[PBEsol on HSE06 geometries] quartz (silicon(IV) oxide) (space group P3_221, trigonal), complex of boron at the silicon position and the copper interstitial, charge +1, spin 1/2, about C1 symmetry, nucleus: O with 2 Si at 1.68 to 1.69 Å and 1 Cu at 1.93 Å, 1.93 Å from the atom with the most spin: ¹⁷O Fermi contact term = -12.1 MHz, ¹⁷O anisotropic HFCC A_aniso (A∥ = A_iso + 2A_aniso) = -7.72 MHz, e²qQ/h for ¹⁷O = 5.03 MHz, site spin magnetisation (Voronoi-cell integration) = 0.043 electrons